{"compound": "zincblende ZnSe", "space_group": "#216", "system": "C interstitial", "method": "r2SCAN", "distance between C and its nearest neighbor Se in the +1 charge state [Å]": 1.76, "distance between C and its nearest neighbor Se in the -1 charge state [Å]": 1.90}
{"compound": "orthorhombic Sb2Se3", "system": "C substituting for Sb, at the 4c position, 5 × Se at ⟨d⟩ = 2.84 Å", "method": "HSE06", "distance between C and its nearest neighbor Se in the +1 charge state [Å]": 1.84, "off-center displacement of C (charge state +1) [Å]": 1.35, "distance between C and its nearest neighbor Se in the 0 charge state [Å]": 1.87, "off-center displacement of C (charge state 0) [Å]": 1.20, "distance between C and its nearest neighbor Se in the -1 charge state [Å]": 1.90, "off-center displacement of C (charge state -1) [Å]": 0.91}
{"compound": "wurtzite CdSe", "space_group": "#186", "system": "C substituting for Se", "method": "HSE06", "distance between C and its nearest neighbor Se in the +3 charge state [Å]": 1.73, "off-center displacement of C (charge state +3) [Å]": 0.44, "distance between C and its nearest neighbor Se in the +2 charge state [Å]": 1.83, "off-center displacement of C (charge state +2) [Å]": 2.50, "distance between C and its nearest neighbor Cd in the 0 charge state [Å]": 2.26, "off-center displacement of C (charge state 0) [Å]": 0.05}
{"compound": "α-As2Se3", "system": "C substituting for As, site 4e (3 × Se, mean bond length 2.42 Å)", "method": "HSE06", "distance between C and its nearest neighbor Se in the +1 charge state [Å]": 1.84, "off-center displacement of C (charge state +1) [Å]": 0.93, "distance between C and its nearest neighbor Se in the 0 charge state [Å]": 1.87, "off-center displacement of C (charge state 0) [Å]": 0.99, "distance between C and its nearest neighbor Se in the -1 charge state [Å]": 1.82, "off-center displacement of C (charge state -1) [Å]": 1.07}